DFT results

compound & case & method & remark & distance between the attacked Si and the Br of the molecule [Å] \\
\hline
organosilica glass (SiCOH) with equimolar CH3 and Si (model composition Si$_{22}$C$_{22}$O$_{33}$H$_{66}$) & reaction Si-CH3 + HBr → Si-Br + CH4 of one molecule with one Si-CH3 bond, after the molecule has cleaved one typical 1.84 Å bond between the attacked Si center with 3 O and 1 C ligands and a leaving C connected to 3 H and 1 Si at 109, 112 and 112 degrees to that bond & r²SCAN+rVV10 & the glass is a bond-switching model & 2.21 \\